| formula | symmetry | method | reflectance at a wavelength of 450 nm [%] | reflectance at a wavelength of 550 nm [%] | reflectance at a wavelength of 633 nm [%] | reflectance at a wavelength of 650 nm [%] |
|---|---|---|---|---|---|---|
| SrMgZrPt2 | #119 | DFT-r2SCAN | 38 | 38 | 48 | 48 |
| DyRh3B2 | P6/mmm | DFT-r2SCAN | 47 | 53 | 58 | 59 |
| Y3PtZn3Ge2 | #189 | DFT-r2SCAN | 47 | 47 | 48 | 47 |
| DyAl | #221 | DFT-r2SCAN | 58 | 65 | 62 | 62 |